Calculated properties

PBE+D3(BJ) predicts that the point defect Zr<sub>i</sub><sup>0</sup> in hexagonal ZrCl<sub>3</sub> (P6<sub>3</sub>/mcm) (in the zirconium-rich limit, using a cell of 24 atoms) has a formation energy E<sub>f</sub> of 1.62 eV. DFT (PBE) predicts that a neutral Ti vacancy (site 3 of 3) in NbTi3Si4 (Pmmm) (32-atom cell, from the pure elements) has a formation energy E<sub>f</sub> of 1.92 eV. DFT (PBEsol) gives the point defect V<sub>Sn</sub><sup>0</sup> in rhombohedral SnCdTe<sub>2</sub> (R-3m) (28-atom cell, chemical potentials of the pure elements) a formation energy E<sub>f</sub> of 0.72 eV. PET-OMAD-S+D3(BJ) (machine-learned potential) predicts that the point defect Sc<sub>In</sub><sup>0</sup> in rhombohedral ScInN<sub>2</sub> (R-3m) (32-atom cell, chemical potentials of the pure elements) has a formation energy E<sub>f</sub> of -4.37 eV. DFT (PBEsol) gives the point defect Si<sub>C</sub><sup>0</sup> (site 3 of 4) in trigonal SnSi<sub>3</sub>C<sub>4</sub> (P3m1) (-1.5% biaxial strain in the (0001) plane of the ordered structure, 32-atom supercell, referenced to the pure elements) a formation energy E<sub>f</sub> of 3.90 eV. DFT (PBEsol) gives the point defect V<sub>S</sub><sup>0</sup> in cubic CoSbS (P2<sub>1</sub>3) (24-atom cell, chemical potentials of the pure elements) a formation energy E<sub>f</sub> of 3.24 eV. optB86b-vdW gives the point defect V<sub>Mo</sub><sup>0</sup> (next to 6 Se) in hexagonal MoSSe (P-6m2) (24-atom cell, chemical potentials of the pure elements) (remark: doubtful: it includes the strain energy of another functional's geometry) a formation energy E<sub>f</sub> of 4.95 eV. PET-OMAD-S (machine-learned potential) predicts that the point defect V<sub>Te</sub><sup>0</sup> in a sheet of HfTe<sub>2</sub> (in the tellurium-rich limit, using a cell of 36 atoms) has a formation energy E<sub>f</sub> of 2.37 eV. optB88-vdW gives the point defect V<sub>As</sub><sup>0</sup> in CuAu-ordered GaAlAs<sub>2</sub> (P-4m2) (64-atom cell, chemical potentials of the pure elements) (remark: doubtful: it includes the strain energy of another functional's geometry) a formation energy E<sub>f</sub> of 3.00 eV. DFT (PBEsol) gives the point defect Ga<sub>Se</sub><sup>0</sup> in a sheet of Ga<sub>2</sub>TeSe (36-atom cell, chemical potentials of the pure elements) (remark: doubtful: it includes the strain energy of another functional's geometry) a formation energy E<sub>f</sub> of 2.50 eV. PET-OMAD-S (machine-learned potential) gives the point defect H<sub>i</sub><sup>0</sup> in Zr<sub>2</sub>CS MAX phase (P6<sub>3</sub>/mmc) (32-atom cell, chemical potentials of the pure elements) a formation energy E<sub>f</sub> of 0.77 eV. WC predicts that the point defect Ta<sub>W</sub><sup>0</sup> in trigonal TaWC (P3m1) (27-atom cell, chemical potentials of the pure elements) (remark: doubtful: it includes the strain energy of another functional's geometry) has a formation energy E<sub>f</sub> of -0.86 eV.